With r2SCAN+U+rVV10, we obtain for Cs2Hg2NiBr8 [C2/m, monoclinic] an average atomic basin volume of cesium from Bader analysis of 35.7 Å3, an average atomic basin volume of mercury from Bader analysis of 25.4 Å3, an average atomic basin volume of nickel from Bader analysis of 12.7 Å3 and an average atomic basin volume of bromine from Bader analysis of 36.9 Å3.
Calculations on LaCu2PuO2Se2 [P4mm, tetragonal] with r2SCAN yield an onset of opposite-spin states below the top of the valence band of 0.73 eV and a width of the fully spin-polarized energy window above the CBM of 0.86 eV.
Calculations on FeCrF6 [R-3, rhombohedral] with r2SCAN + SOC yield an orbital moment of Fe for c-axis magnetisation of 0.014 μB and a Fe orbital moment for magnetization along the a axis of 0.015 μB.
With r2SCAN, we obtain for AlF3 [P4/mbm, tetragonal] a valence-band Fröhlich constant of 10.5.
Calculations on Sr3GaP3 [Cmce, orthorhombic] with HSE06 + SOC yield a Seebeck coefficient at zero doping and T = 600 K of -332 μV/K.
With r2SCAN with HSE06 band edges, we obtain for the point defect Gd_Mg in MgGeN2 [I-42d, tetragonal] (in equilibrium with the host's decomposition products) a ΔHf (EF = E_VBM + Eg/2) of 1.33 eV.
With r2SCAN + SOC, we obtain for electrons in C5H6BiCl4N [Cc] a maximum S²σ/τ at 600 K of 6.3 ×10¹⁰ W/(m K² s) and a maximum S²σ/τ at 900 K of 6.5 ×10¹⁰ W/(m K² s).
With r2SCAN, we obtain for Ti3Ir [Immm, orthorhombic] a principal component of the electric field gradient at the iridium site of 20.0 ×10²¹ V/m², an EFG asymmetry parameter η at the Ir site of 0.22, a magnitude of the Ir quadrupole coupling constant of 395 MHz and a highest zero-field quadrupole resonance frequency of the Ir nuclei of 199 MHz.